Formula; System; Method; Remark; Band position (harmonic approximation) [1/cm]
(-111) facet of monoclinic HfO2 hydroxylated to 2.3 terminal and 2.3 bridging OH sites per nm²; band of the wag of CH2 bonded to two C (one mode per cell) at the reacting site after the step O-H* + Si(nPr)Cl3 → O-Si(nPr)Cl2* + HCl, 1.3 nm² surface cell; PBEsol; "such values missed their lab check in r2SCAN+rVV10; the product may have lower forms"; 1293
hydroxylated α-cristobalite SiO2(101) (single silanols, 4.9 OH/nm²); band of the bend of OH bonded to Ga (one mode per cell) at the reacting site after the step Ga-O-H* + HfCl4 → Ga-O-HfCl3* + HCl (earlier: GaMe3 binds at O-H and loses Me as CH4, then H2O replaces the grafted group's Me with OH, releasing CH4 (twice)), 1.6 nm² surface cell; r²SCAN+rVV10; "such values missed their lab check in r2SCAN+rVV10; the product may have lower forms"; 879